Q: What does LDA give for Cr substituting for Mo (site 1 of 2) in δ-MoN in P63mc (1 in 16) (remark: doubtful: it includes the strain energy of another functional's geometry)?
A: The substitution energy E_sub is 0.1 eV.

Task: estimate the r2SCAN result for tetragonal LiAlSe2 in I-42d.
Answer: E_f -1.3 eV atom⁻¹

Q: What does HSE06 give for an ultrathin sheet of monoclinic TaMoS3Te in P2/m (2 ML)?
A: The calculated E_gap is 0.0 eV.

Q: What does r2SCAN give for a neutral vacancy on the P sublattice (V_{P}) in a sheet of ZrP2O6F2 (33-atom host supercell)?
A: The E_vac − E_VBM is 6.7 eV.

Task: estimate the r2SCAN+D3(BJ)-ATM result for Nb3Te5Se in Cm.
Answer: density of states within about 0.4 eV of the Fermi energy 0.746 states/eV per atom and energy of mixing ΔE_mix (reference states: NbSe2 and NbTe2, both in space group R3m) 6.305 meV per atom

Q: What does r2SCAN give for an Al substitutional on Cd (Al_{Cd}) in wurtz-stannite AgCd2GaS4 (1 out of 8)?
A: The cell parameter a is 8.160 Å, the unit-cell edge length b is 6.900 Å, the lattice parameter c is 6.642 Å, the mean dopant-site bond length (CN = 4) is 2.299 Å and the volume change per atom is -0.422 %.

Task: estimate the HSE06 result for Ga substituting for Zr in BaZrO3 in I4/mcm (1 in 6) (remark: doubtful).
Answer: total spin magnetic moment of the cell 1 Bohr magnetons

Q: What does r2SCAN give for a (001)-oriented orthorhombic SrPb2F6 surface in Immm (film 6.2 angstroms in thickness)?
A: The electron affinity (EA) is 1.9 eV.

Task: estimate the HSE06 result for a (010)-oriented monoclinic Mg2AgInS4 surface in Cm (film 4.1 angstroms in thickness).
Answer: calculated lowest direct bandgap 3.153 eV

Task: estimate the HSE06 result for a (100)-oriented tetragonal La4InTe3 surface in I4/mmm (film 9.6 angstroms in thickness).
Answer: density of states within about 0.2 eV of the Fermi energy 0.368 states/eV per atom

Q: What does r2SCAN give for a neutral Ge vacancy in Cu2GeTe3 in Fdd2 (24-atom cell, from the pure elements)?
A: The defect formation energy is 1.0 eV.

Q: What does HSE06 give for a neutral Ag-on-Pd antisite in Mg4RhPd2Ag in R-3m (32-atom cell, from the pure elements) (remark: doubtful: it includes the strain energy of another functional's geometry)?
A: The defect formation energy is 1.5 eV.

Q: What does r2SCAN give for a (100)-oriented film of YInGaN3 (film thickness ~11 Å, plane indexed on the ordered lattice, Sb replacing the outermost N atoms)?
A: The electron affinity (EA) is 4.0 eV.

Q: What does SevenNet-l3i5 (machine-learned potential) give for a (001)-oriented monoclinic K2MoO2S2 surface in C2/c (film 8.2 angstroms in thickness)?
A: The surface energy per unit area is 0.1 J/m2.

Q: What does PET-OMat-S (machine-learned potential) give for a neutral Al-on-In antisite (site 7 of 7) in In7AlP6As2 in R3m (48-atom cell, from the pure elements)?
A: The defect formation energy is -0.7 eV.

Task: estimate the HSE06 result for the (100) surface of MgNi2P2 in I4/mmm (7.6 Å film) (remark: doubtful: it includes the strain energy of another functional's geometry).
Answer: surface energy per unit area 1.1 J/m2